Formula & Symmetry & Method & Remark & Result \\
\hline
K$_{2}$Na$_{2}$HgAs$_{2}$ & R$\bar{3}$m, rhombohedral & PET-MAD-S 1.6 (machine-learned potential) & without LO-TO splitting & highest-frequency Γ mode without LO–TO splitting 239 cm-1 \\
SrMgP$_{2}$O$_{7}$ & C2, monoclinic & HLE16 & - & mean clamped-ion dielectric constant 2.451; directionally averaged long-wavelength refractive index 1.565 \\